compound  space group  method  remark  result
MgMnCl4  R-3m  r2SCAN+U+rVV10  the magnetic order is undecided  net spin moment 0.83 μB/atom
Ni2Mn3O8  C2/m  r²SCAN  -  density 5.37 g/cm³; energy relative to competing phases 33 meV per atom; cohesive energy E_c 4.98 eV atom⁻¹
chalcopyrite BeGeP2  -  DD-RSH-CAM with spin-orbit coupling  -  calculated energy band gap 1.66 eV
NaYHg2O4  C2/m  r²SCAN  -  bulk modulus B 49 GPa